Computed values

CdAs2 (I4122) / PBEsol / atomic volume: 24.7 Å³/atom